Pd2Al3 (P-3m1), Pd on Al's site, site of multiplicity 2 and symmetry 3m. by PBEsol + dilute-defect thermodynamics (remark: not checked against measurements) => effective defect formation energy E<sub>f</sub>,eff from the local Arrhenius slope of concentration at 300 °C, stoichiometric compound 2.37 eV, E<sub>f</sub>^eff (300 °C, 0.2 at.% excess Al) 2.99 eV, E<sub>f</sub>^eff (300 °C, 0.2 at.% excess Pd) 1.59 eV
scandium monosilicide (ScSi) (Cmcm), Sc antisite on the Si site by PBEsol + dilute-defect thermodynamics (remark: not checked against measurements) => effective defect formation energy E<sub>f</sub>,eff from the local Arrhenius slope of concentration at 300 °C, stoichiometric compound 4.18 eV, E<sub>f</sub>^eff (300 °C, 0.2 at.% excess Sc) -0.04 eV, E<sub>f</sub>^eff (300 °C, 0.2 at.% excess Si) 6.80 eV